Simulation summary

We ran M05-2X on Al4InP5 (space group R3m, No. 160) (-0.5% isotropic strain within the (0001) plane) and found that its calculated minimum vertical band gap is 5.033 eV.
We ran HSEsol on S5SeZn6 (space group P-62m, No. 189) and found that its calculated minimum vertical band gap is 1.291 eV.
When O4Pb3 (space group Pbam, No. 55) is calculated with HSE06, the calculated minimum vertical band gap is 2.575 eV.
When Al2PSb (space group P3m1, No. 156) (+2% isotropic strain within the (0001) plane) is calculated with mBJ+SOC, the calculated minimum vertical band gap is 0.609 eV.